Simulation summary

Q: What does HSE06 hybrid DFT give for Sn at the Si position in Zr2Si (I4/mcm, no. 140) (1/8 substitution)?
A: The substitution energy is 1.25 eV.

Task: estimate the r2SCAN meta-GGA result for Bi substituting for Te (site 4 of 4) in Zn2SeTe (P3m1) (1 in 12).
Answer: substitution energy 2.09 eV

Task: estimate the rMS-RPBEl result for Hf substituting for V in V2PtSi2 (P4/mbm) (1 in 12) (remark: doubtful: it includes the strain energy of another functional's geometry).
Answer: substitution energy -0.77 eV

Q: What does BLYP give for La at the Sr position in Sr2TiAlO6 (Fm-3m, no. 225) (1/8 substitution) (remark: doubtful: it includes the strain energy of another functional's geometry)?
A: The substitution energy is -2.93 eV.

Task: estimate the HSE06 hybrid DFT result for Cd at the Si position (site 2 of 2) in 4H-SiC (P63mc, no. 186) (1/16 substitution) (remark: doubtful: it includes the strain energy of another functional's geometry).
Answer: substitution energy 6.61 eV

Task: estimate the rev-vdW-DF2 result for Bi at the Sn position in ZrSnS2Se2 (P-1, no. 2) (1/4 substitution) (remark: doubtful: it includes the strain energy of another functional's geometry).
Answer: substitution energy 0.63 eV

Task: estimate the WC result for Cl at the Te position in stannite Cu2HgSiTe4 (1/16 substitution) (remark: doubtful: it includes the strain energy of another functional's geometry).
Answer: substitution energy 0.16 eV

Task: estimate the MACE-MPA-0 (machine-learned potential) result for Li at the Al position in D0c Pt3Al (1/8 substitution).
Answer: substitution energy 1.43 eV